Co<sub>8</sub>Mn<sub>2</sub>YLu (P6/mmm, No. 191) by r²SCAN → largest atomic moment 3.27 μB, magnetisation 1.32 T, size of the spin polarisation at Fermi level 60 %, lead of parallel spins over the best other order 100 meV per magnetic atom
MnSbO<sub>4</sub>H (P2<sub>1</sub>, No. 4) by r²SCAN → largest atomic moment 4.09 μB, magnetisation 0.00 T, lead of parallel spins over the best other order -24 meV per magnetic atom
Hg2MnTeO6 (R-3) by HSE → largest atomic moment 4.29 μB, magnetisation 0.00 T, lead of parallel spins over the best other order -11 meV per magnetic atom
MoAgF<sub>8</sub> (P6<sub>3</sub>, No. 173) by r²SCAN+U → largest atomic moment 0.37 μB, magnetisation 0.00 T, lead of parallel spins over the best other order -48 meV per magnetic atom
BiRh<sub>4</sub>Mn<sub>3</sub> (R-3m, No. 166) by GGA-PBE → largest atomic moment 3.79 μB, magnetisation 1.31 T, size of the spin polarisation at Fermi level 49 %, lead of parallel spins over the best other order 8 meV per magnetic atom
Cr<sub>5</sub>FeS<sub>8</sub> (P2/m, No. 10) by r²SCAN → largest atomic moment 3.21 μB, magnetisation 0.59 T, size of the spin polarisation at Fermi level 100 %, lead of parallel spins over the best other order -58 meV per magnetic atom
KEuMn2O6 (P4/mmm) by r²SCAN → largest atomic moment 6.07 μB, size of the spin polarisation at Fermi level 98 %
CrCaCl<sub>4</sub> (I4/mcm, No. 140) by r²SCAN+U+rVV10 → largest atomic moment 3.43 μB, magnetisation 0.00 T, lead of parallel spins over the best other order -8 meV per magnetic atom
FeAu(CO3)2 (P-1) by r²SCAN → largest atomic moment 3.90 μB, magnetisation 0.00 T, lead of parallel spins over the best other order -33 meV per magnetic atom
CoAg<sub>2</sub>F<sub>7</sub> (P-1, No. 2) by r²SCAN+U → largest atomic moment 3.10 μB, magnetisation 0.00 T, lead of parallel spins over the best other order -144 meV per magnetic atom
Fe<sub>2</sub>CdMgS<sub>5</sub> (P3m1, No. 156) by r²SCAN → largest atomic moment 3.47 μB, magnetisation 0.00 T, lead of parallel spins over the best other order -340 meV per magnetic atom
ZrFe<sub>2</sub>CaO<sub>6</sub> (C2/c, No. 15) by r²SCAN → largest atomic moment 3.56 μB, magnetisation 0.00 T, lead of parallel spins over the best other order -252 meV per magnetic atom
L10 MnNi (P4/mmm) by GGA-PBE → largest atomic moment 3.08 μB, magnetisation 0.00 T, size of the spin polarisation at Fermi level 0.0 %, lead of parallel spins over the best other order -283 meV per magnetic atom
Fe<sub>4</sub>PrLa<sub>3</sub>O<sub>12</sub> (Pm, No. 6) by r²SCAN+U (remark: 4f moments left out) → largest atomic moment 3.93 μB, magnetisation 0.00 T, lead of parallel spins over the best other order -238 meV per magnetic atom
Bi<sub>8</sub>Mn<sub>7</sub> (P-3m1, No. 164) by r²SCAN+rVV10 → largest atomic moment 3.99 μB, magnetisation 0.80 T, size of the spin polarisation at Fermi level 33 %, lead of parallel spins over the best other order 62 meV per magnetic atom
RhNi<sub>3</sub>CeB (P6/mmm, No. 191) by r²SCAN (remark: the magnetic order is undecided) → largest atomic moment 0.46 μB, magnetisation 0.05 T, size of the spin polarisation at Fermi level 30 %, lead of parallel spins over the best other order 0.0 meV per magnetic atom